compound & space group & method & result \\
\hline
V5Mn4Co & P4/mmm & DFT-r2SCAN & NN V–Co separation 2.52 Å; NN V–Mn separation 2.56 Å \\
tetragonal SnGa$_{12}$Mg$_3$ & P4/mmm, No. 123 & DFT-r2SCAN & average Bader volume of Mg 6.2 Å³; average Bader volume of Ga 21.2 Å³; average Bader volume of Sn 23.7 Å³ \\